Computed values

With r2SCAN+rVV10 on rev-vdW-DF2 geometries, we obtain for an ordered monolayer of C6H6O (R-OH → RO* + H*, R = phenyl, H* on a surface anion) on bare (0001)-oriented α-Al<sub>2</sub>O<sub>3</sub> substrate (2.56 molecules/nm², 1 per cell) (remark: this kind of calculation missed its lab check; such changes were mostly too negative) a coating-induced work function change Δφ from the vacuum level shift under flat-band conditions of -0.38 eV. With optB88-vdW on rev-vdW-DF2 geometries, we obtain for an ordered monolayer of the alcohol C18H38O (R-OH → RO* + ½ H2, R = octadecyl) on bare Mo(110) surface (3.58 molecules/nm², 1 per cell) (remark: this kind of calculation missed its lab check; such changes were mostly too negative; noisy by about 0.05 eV) an overlayer-induced change in work function ΔW of -1.78 eV. Calculations on an ordered monolayer of the phosphonic acid C11H23O3P (R-PO(OH)2 → RPO3H* + ½ H2, R = undec-10-enyl) on bare Cu(111) (4.55 molecules per nm², 1 per cell) with optB88-vdW on rev-vdW-DF2 geometries (remark: this kind of calculation missed its lab check; such changes were mostly too negative; noisy by about 0.05 eV) yield an overlayer-induced change in work function ΔW of -0.62 eV. Calculations on an ordered monolayer of the alkyne C6H10 (R-C≡CH → RCC* + ½ H2, R = butyl) on bare W(110) (3.54 molecules per nm², 1 per cell) with r2SCAN+rVV10 on rev-vdW-DF2 geometries (remark: this kind of calculation missed its lab check; such changes were mostly too negative) yield an overlayer-induced change in work function ΔW of -1.22 eV. Calculations on an ordered monolayer of the thiol C8H18S (R-SH → RS* + H*, R = octyl, H* on a surface anion) on bare m-HfO<sub>2</sub>(001) surface (2.53 molecules/nm², 2 per cell) with r2SCAN+rVV10 on rev-vdW-DF2 geometries (remark: this kind of calculation missed its lab check; such changes were mostly too negative; includes a rearrangement of the surface) yield a coating-induced work function change Δφ from the vacuum level shift under flat-band conditions of -0.52 eV. Calculations on an ordered monolayer of the thiol C12H26S (R-SH → RS* + H*, R = dodecyl, H* on a surface anion) on bare rutile TiO2(110) (2.61 molecules/nm², 1 per cell) with rev-vdW-DF2 (remark: this kind of calculation missed its lab check; sensitive to the slab's thickness; such changes were mostly too negative) yield a coating-induced work function change Δφ from the vacuum level shift under flat-band conditions of -0.75 eV. Calculations on an ordered monolayer of the thiol C4H10S (R-SH → RS* + ½ H2, R = butyl) on bare Ru(0001) (5.29 molecules per nm², 1 per cell) with rev-vdW-DF2 (remark: this kind of calculation missed its lab check; such changes were mostly too negative) yield an overlayer-induced change in work function ΔW of -2.47 eV. With r2SCAN+rVV10 on rev-vdW-DF2 geometries, we obtain for an ordered monolayer of the amine C12H27N (R-NH2 → RNH2*, R = dodecyl) on bare m-ZrO<sub>2</sub>(-111) surface (2.25 molecules/nm², 1 per cell) (remark: this kind of calculation missed its lab check; such changes were mostly too negative) a coating-induced work function change Δφ from the vacuum level shift under flat-band conditions of -1.34 eV.